PBEsol ΔSCF on HSE06 geometries gives an O atom (bonded to 1 H at 0.97 Å, 2 Hf at 2.21 to 2.26 Å and 1 Zr at 2.39 Å; bonded to the added H; 3.2 Å into the orthorhombic Hf0.5Zr0.5O2 from the interface) at interstitial H (charge +1; 4.0 Å into the orthorhombic Hf0.5Zr0.5O2 from the interface) in a stack of Hf0.5Zr0.5O2 (orthorhombic, (100) orientation) on SiO2 (amorphous) (remark: atoms' shifts narrowly missed their lab check; one small model of the interface; the alloy is an ordered stand-in) a core-level O 1s binding-energy shift (relative to the mean line inside the orthorhombic Hf0.5Zr0.5O2 without the defect) of 2.00 eV, an initial-state part of the O 1s shift (relative to the mean line inside the orthorhombic Hf0.5Zr0.5O2 without the defect) of 1.33 eV and a final-state term of ΔEB(O 1s) relative to the mean EB inside defect-free orthorhombic Hf0.5Zr0.5O2 of 0.67 eV. HSE06 ΔSCF predicts that an O atom (bonded to 1 H at 0.99 Å and 2 Si at 1.74 to 1.88 Å; bonded to the added H; 1.1 Å into the amorphous SiO2 from the interface) at interstitial H (charge +1; 1.3 Å into the amorphous SiO2 from the interface) in a stack of SiO2/Si0.75Ge0.25(110) stack with the Si0.75Ge0.25 coherently strained to silicon (remark: atoms' shifts narrowly missed their lab check; one small model of the interface) has an O 1s core-level shift with respect to the mean binding energy in the interior of a-SiO2 without the defect of 2.13 eV. r2SCAN ΔSCF on HSE06 geometries predicts that an O atom (bonded to 1 Si at 1.66 Å and 1 P at 1.66 Å with an angle of 152°; bonded to the added P; 0.1 Å into the Si0.75Ge0.25 from the Si0.75Ge0.25/SiO2 interface at the channel's upper face) at a Si dangling bond (backed by one Ge, one O and one Si) with P in place of the Si (charge 0; 0.5 Å into the Si0.75Ge0.25 from the Si0.75Ge0.25/SiO2 interface at the channel's upper face) in a stack of HfO2/SiO2 on Si0.75Ge0.25(001) strained to Si (remark: atoms' shifts narrowly missed their lab check; one small model of the interface; the alloy is an ordered stand-in; includes this model's interface dipole) has an O 1s BE shift vs. the mean BE inside defect-free a-SiO2 on the channel's top surface of -0.89 eV. r2SCAN ΔSCF on HSE06 geometries gives an O atom (bonded to 2 Si at 1.58 to 1.80 Å with an angle of 132°; 0.0 Å from the defect's centre; 5.8 Å into the amorphous SiO2 from the interface) at an O dangling bond (backed by one Si) (charge -1; 5.8 Å into the amorphous SiO2 from the interface) in a stack of SiO2/Si(110) interface (remark: atoms' shifts narrowly missed their lab check; one small model of the interface; atoms move off their sites) a change in the same atom's O 1s binding energy on introducing the defect of -2.83 eV. r2SCAN ΔSCF gives an O atom (neighbours Ga at 1.83 Å (which has 4 O), Zn at 1.95 Å (4 O), In at 2.06 Å (5 O); 2.53 Å from the defect) at an O vacancy (charge 0; the missing O was bonded to 1 In and 2 Zn; nearest metals Zn at 1.9 Å, In at 1.9 Å, Zn at 2.3 Å, Ga at 2.8 Å and Ga at 3.0 Å) in a-InGaZnO4 (remark: not checked against measurements; a learned potential made the glass) an O 1s core-level shift (CLS) from the mean O binding energy in the pristine film of 0.17 eV. r2SCAN ΔSCF gives an O atom (neighbours Ga at 1.82 Å (which has 4 O), In at 2.11 Å (6 O), In at 2.34 Å (6 O)) in amorphous In-Ga-Zn-O (In:Ga:Zn = 4:1:1) (defect-free quenched configuration #3) (remark: not checked against measurements; a learned potential made the glass) an O 1s core-level shift (CLS) from the mean O binding energy in the pristine film of -0.18 eV. r2SCAN ΔSCF on r2SCAN+rVV10 geometries predicts that an O atom (bonded to C, and to Rh of the surface; accepting an H bond from O) of intact adsorbed hexafluoroacetylacetone (enol) on bare Rh(111) surface (areal coverage of 1.01 per square nanometer) (remark: not checked against measurements) has a core-level O 1s binding-energy shift (relative to O bonded to C in gaseous Hhfac, after adding the adsorbate-free surface's work function) of -3.40 eV, an initial-state part of the O 1s shift (relative to O bonded to C in gaseous Hhfac, after adding the adsorbate-free surface's work function) of -0.25 eV and a final-state (screening) part of the O 1s shift (relative to O bonded to C in gaseous Hhfac, after adding the adsorbate-free surface's work function) of -3.15 eV. LAK ΔSCF on r2SCAN geometries gives an O atom (neighbours Ga at 1.85 Å (which has 4 O), Ga at 1.90 Å (4 O), Zn at 2.19 Å (5 O), Ga at 2.26 Å (5 O); 3.11 Å from the defect) at an O vacancy holding one H (charge -1; as H on metal; the missing O was bonded to 1 Ga and 3 Zn; nearest metals Ga at 1.6 Å, Zn at 1.6 Å, Ga at 2.0 Å, Ga at 3.2 Å and Ga at 3.3 Å) in amorphous In-Ga-Zn oxide (In:Ga:Zn = 1:3:2) (remark: not checked against measurements; a learned potential made the glass; it may ionize in a larger cell; metals trap two of the electrons, and in HSE06 such forms are almost never as stable as charge +1; without the cell's charged background, about 0.2 eV higher per unit of positive charge) an O 1s core-level shift (CLS) from the mean O binding energy in the pristine film of -0.04 eV.